intermetallic Hf2Zn2Ga (Cmmm, no. 65)
functional: DFT-PBEsol
ΔHf: -0.33 eV per atom

TiTa2Ge6 (titanium tantalum germanide) (C222, no. 21)
functional: DFT-PBEsol
ΔHf: -0.40 eV per atom

ordered AgInSe0.75S1.25 (P1, no. 1)
functional: MS1
remark: doubtful: it includes the strain energy of another functional's geometry
ΔHf: -0.41 eV per atom

ordered Sc0.375In0.25Al0.375N (P3m1, no. 156)
functional: DFT-r2SCAN
ΔHf: -1.25 eV per atom

intermetallic NiPt7Sn8 (P-3m1, no. 164)
functional: DFT-PBEsol
ΔHf: -0.56 eV per atom

RbInBr2 (rubidium indium bromide) (C2/c, no. 15)
functional: WC
remark: doubtful: it includes the strain energy of another functional's geometry
ΔHf: -1.25 eV per atom

LaCN2F (Cmcm, no. 63)
functional: r2SCAN+SOC
remark: doubtful: it includes the strain energy of another functional's geometry
ΔHf: -1.92 eV per atom

Sc4ZrZn (P4/mmm)
functional: PET-MAD-S 1.6 (machine-learned potential)
ΔHf: -0.10 eV per atom

TaVMoC2 (tantalum vanadium molybdenum carbide) (R3m, no. 160)
functional: optB88-vdW
remark: doubtful: it includes the strain energy of another functional's geometry
ΔHf: -0.46 eV per atom

Na2SnI2Cl2 (Cmmm, no. 65)
functional: DFT-PBEsol
ΔHf: -1.29 eV per atom

intermetallic FeRu4Co4Ni (P4/m, no. 83)
functional: DFT-PBEsol
ΔHf: 0.22 eV per atom

BaSeS (Cc)
functional: PET-OMAD-S+D3(BJ) (machine-learned potential)
ΔHf: -1.49 eV per atom

Ca3InO (calcium indium oxide) (P6_3/mmc, no. 194)
functional: DFT-r2SCAN
ΔHf: -1.55 eV per atom

HfZr2NbN4 (hafnium zirconium niobium nitride) (R-3m, no. 166)
functional: DFT-PBEsol
ΔHf: -1.73 eV per atom

Li2MnTeO6 (C2, no. 5)
functional: OFR2
remark: doubtful: it includes the strain energy of another functional's geometry
ΔHf: -1.67 eV per atom

intermetallic TaVCo (P4/nbm, no. 125)
functional: r2SCAN+rVV10
ΔHf: -0.07 eV per atom